Computed values

compound  symmetry  case  theory  remark  harmonic average of the effective mass of holes over crystal directions [m_e]  lab value
dicalcium stannate (Ca2SnO4)  Pbam  -  DFT-PBE  doubtful  2.017  -
titanium(IV) oxide (TiO2)  P3_121  under uniaxial strain of +0.5% in the [0001] direction  rSCAN  doubtful  1.718  unstrained TiO2 (anatase, I41/amd): hole mass = 0.8 m_e (298 K)